First-principles data

With HSE06 hybrid DFT, we obtain for a Mn dopant on a Ga site neighboring a B dopant on a Ga site in GaN (charge -1, spin 5/2, about C1 symmetry, nucleus: Ga with 4 N at 1.91 to 1.96 Å, 3.25 Å from the atom with the most spin) a CQ(⁶⁹Ga) of -12.5 MHz, a nuclear quadrupole coupling asymmetry η of 0.20, an atomic spin population (Voronoi partitioning) of 0.009 electrons, a s-projected spin magnetization within the atom's PAW sphere of 0.002 electrons, a net p-electron spin within the atom's projector augmented-wave sphere of 0.003 electrons and a d-orbital spin population in the atom's PAW sphere of 0.002 electrons.
Calculations on a Zn dopant on a Ga site neighboring a Li dopant on a Ga site in beta-Ga₂O₃ (C2/m) (charge 0, spin 1/2, on the Ga site with 4 O at a mean 1.84 Å and the Ga site with 4 O at a mean 1.84 Å, about C1 symmetry, nucleus: Ga with 4 O at 1.82 to 1.87 Å, 1.87 Å from the atom with the most spin) with DD-PBE0 on HSE06 geometries yield a CQ(⁶⁹Ga) of -18.2 MHz and an atomic spin population (Voronoi partitioning) of -0.006 electrons.